First-principles data

Formula & Space group & System & Theory & Theoretical band gap [eV] \\
\hline
NbRu4Al3 & Cmmm & +0.8% biaxial strain in the (100) plane & PBEsol & 0.00 \\
Sr2HfS4 & Pbam, orthorhombic & - & GLLB-SC & 3.01 \\
ZrSnS2Se2 & Cm, monoclinic & biaxially strained by +1.5% in the (010) plane & r2SCANh & 0.61 \\
Au8Ag3 & C2/m & +1.5% biaxial strain in the (001) plane & vdW-DF-cx & 0.00 \\
SnGaCl5 & Immm, orthorhombic & - & r2SCAN-L & 1.50 \\
SrCaO2 & R-3m, rhombohedral & biaxially strained by +1% in the (0001) plane & HSE06 & 4.92 \\
SrCaTiO4 & Cmcm, orthorhombic & in the SrCaGeO4 lattice & HSE06 & 3.57 \\
Si3Ge5 & R3m, rhombohedral & - & HSE06 & 1.05 \\
Cs2BaPb2Te4 & C2/m, monoclinic & shear strain of +1.2% between the [001] and [010] directions & HSE06 & 1.39 \\
NaIn2Br3 & C2/c, monoclinic & C2 chemical order, 56% hetero-pairs & r2SCAN & 1.81 \\
CrNi6Sn & P4/mmm, tetragonal & - & r2SCAN & 0.00 \\
GaAl4N5 & I-4 & +3% uniaxial strain along [110], other dimensions held & r2SCAN+D4 & 3.78 \\